Computed values

r²SCAN predicts that NbMgLaCaO₆ in Cm has a ΔE_f of -3.31 eV/atom.
r²SCAN gives InPd₃Ba in Imma a 5p orbital population per Ba atom (occupied states) of 6.0, a band center ε_5p − E_F of occupied Ba states of -13.56 eV, a 4d orbital population per Pd atom (occupied states) of 9.5, a band center ε_4d − E_F of occupied Pd states of -2.56 eV, a 5s orbital population per In atom (occupied states) of 1.3 and a band center ε_5s − E_F of occupied In states of -5.87 eV.
r2SCAN+rVV10 predicts that BiPd₃Sr₂Sb₄ in P-4m2 has a ⟨q_Bader⟩(Sr) of 1.43 e, a ⟨q_Bader⟩(Pd) of -0.65 e, a ⟨q_Bader⟩(Bi) of 0.31 e and a ⟨q_Bader⟩(Sb) of -0.31 e.
r²SCAN predicts that YCaSi₄ in I-4m2 has a CIE 1976 lightness of 78, a redness (a*) of 1, a b* value of 5 and a metric chroma C*_ab of 5.
r²SCAN predicts that Be₂Na₄Rb₂O₅ in P4₂/mnm has an effective mass of electrons of 0.43 mₑ.
r²SCAN predicts that AlTi₄C₂Sb in P-6m2 has an interband part of Im ε(ω) at a photon energy of 0.5 eV of 70, an interband part of Im ε(ω) at a photon energy of 0.75 eV of 47, an interband part of Im ε(ω) at a photon energy of 1 eV of 32, an interband part of Im ε(ω) at a photon energy of 1.25 eV of 28, an interband part of Im ε(ω) at a photon energy of 1.5 eV of 26 and an interband part of Im ε(ω) at a photon energy of 2 eV of 15.
HSE06 gives In₂Au₂Pd₃ in C2/m a calculated VBM–CBM gap of 0.00 eV.
r²SCAN predicts that Zn₂AuLa₃ in P4/mmm has an incompressibility of 56 GPa.